When ordered Mg0.5Zn2.5Au (C2/m) is calculated with r2SCAN meta-GGA, the lattice constant b is 8.447 Å, the lattice constant c is 3.130 Å, the density is 9.531 g/cm³, the mean distance to the nearest neighbour is 2.632 Å and the mean distance from Au to its 11 nearest neighbours is 2.777 Å.